Computed values

[DFT (r2SCAN)] Zn6IrCo(100) surface [Pmm2, no. 25], top layer CoZn3, then IrZn3: work function = 4.63 eV
[DFT (r2SCAN)] Mo6SrSe4S4(100) surface [P1, no. 1], top layer Sr, then S: work function = 2.69 eV
[DFT (r2SCAN)] Ga8FeY2(101) surface [P4/mmm, no. 123], top layer a half-occupied layer of Ga, then Ga and Y: work function = 3.79 eV
[DFT (r2SCAN)] Rh2YbGe2(101) surface [I4/mmm, no. 139], top layer Yb, then Rh: work function = 2.80 eV
[DFT (r2SCAN)] Cu4Ca3Si4(010) surface [Immm, no. 71], top layer Cu4Ca3Si4, then Cu4Ca3Si4: work function = 3.92 eV
[DFT (r2SCAN)] Zn5Ba(100) surface [Cmcm, no. 63], top layer Zn, then Zn and Zn: work function = 4.26 eV
[DFT (r2SCAN)] Sc4GeTe3(001) surface [I4/mmm, no. 139], top layer Sc, then 2 Te: work function = 3.36 eV
[DFT (r2SCAN)] TlFe2S2 [Cmcm], (150) surface, ending in S over TlFe2: work function = 4.05 eV
[DFT (r2SCAN)] Al7CuLa2(001) surface [P4mm, no. 99], top layer Al, then 2 Al: work function = 4.32 eV
[DFT (r2SCAN)] NiSi3P3 [P21], (100) surface, ending in SiP over Si: work function = 5.20 eV
[DFT (r2SCAN)] Zn6TiMg5(100) surface [Cmmm, no. 65], top layer Zn6TiMg5, then Zn6TiMg5: work function = 4.01 eV
[r2SCAN+rVV10] Ag2HgSnTe2Se2 [Fmm2], (111) surface, ending in half a plane of Te over Ag: work function = 5.46 eV
[DFT (r2SCAN)] LaCo4B [P6/mmm], (11-22) surface, ending in Co over 2 Co: work function = 3.36 eV
[DFT (r2SCAN)] La2C2Cl [C2/c], (100) surface, ending in La over C: work function = 3.01 eV
[DFT (r2SCAN)] SnVCo2(111) surface [Fm-3m, no. 225], top layer a half-occupied layer of V, then Co: work function = 3.34 eV
[DFT (r2SCAN)] InCa2(100) surface [Pnma, no. 62], top layer Ca, then In: work function = 2.89 eV
[DFT (r2SCAN)] Sc6AsS4 [Cmcm], (001) surface, ending in Sc over S: work function = 2.98 eV
[DFT (r2SCAN)] GaZn2Rh4Hf(100) surface [P4/mmm, no. 123], top layer HfRh2Zn, then Rh2ZnGa: work function = 4.48 eV
[DFT (r2SCAN)] Ge-I(110) surface, top layer a half-occupied layer of Ge, then Ge: work function = 5.00 eV; vs experiment: Ge (Fd-3m): work function 4.76 eV
[DFT (r2SCAN)] Ti4Ir2O [Fd-3m], (111) surface, ending in TiO3 over 3 Ti: work function = 3.15 eV
[DFT (r2SCAN)] CuSc3S(130) surface [Cmcm, no. 63], top layer ScCu, then 2 Sc: work function = 3.46 eV
[DFT (r2SCAN)] MgRu2O6 [P321], (10-11) surface, ending in RuO3 over 3 O: work function = 6.32 eV
[DFT (r2SCAN)] CrMnAs [P4/nmm], (100) surface, ending in CrMnAs over CrMnAs: work function = 4.07 eV
[DFT (r2SCAN)] AuRhLa2(100) surface [Amm2, no. 38], top layer a half-occupied layer of LaRh, then LaAu: work function = 2.62 eV